Calculated properties

| compound | symmetry | system | theory | remark | result |
|---|---|---|---|---|---|
| ruthenium incorporated on the nickel sublattice at the Σ5 (310) symmetric tilt grain boundary about [001] in CsCl-type NiAl | - | with 3.86 solute atoms per square nanometre | DFT-r2SCAN | - | nearest-neighbour Ru–Al spacing (minimum) 2.56 Å; nearest-neighbour Ru–Ru spacing (minimum) 2.86 Å; nearest-neighbour Ru–Ni spacing (minimum) 3.06 Å; segregation-induced normal expansion of the grain boundary, relative to the undecorated boundary 0.04 Å |
| Ru substituting for Al at the Σ5 (210)[001] symmetric tilt grain boundary in L12 Al3Sc | - | 2.68 solute atoms per nm² | DFT-r2SCAN | - | nearest-neighbour Ru–Al spacing (minimum) 2.43 Å; nearest-neighbour Ru–Sc spacing (minimum) 2.95 Å; segregation-induced normal expansion of the grain boundary, relative to the undecorated boundary -0.20 Å |
| ruthenium aluminide | Pm3̄m, no. 221 | (110)[001] shear with a fixed superimposed hydrostatic pressure of 8 GPa, other stresses relaxed to their hydrostatic values, stress and strain in excess of the hydrostatic preload | DFT-r2SCAN | run without spin, though a magnetic state lies lower at the highest stress; past the first instability in r2SCAN | d_min(Ru–Al) at peak stress (neighbor pairs of the unstrained lattice) 2.41 Å; maximum Ru–Al bond length at peak stress (bonds as defined in the unstrained crystal) 2.96 Å; d_min(Ru–Ru) at peak stress (neighbor pairs of the unstrained lattice) 2.92 Å; maximum Ru-Ru distance at maximum stress among pairs that are neighbors at zero strain 3.06 Å; d_min(Al–Al) at peak stress (neighbor pairs of the unstrained lattice) 2.92 Å; maximum Al-Al distance at maximum stress among pairs that are neighbors at zero strain 3.06 Å |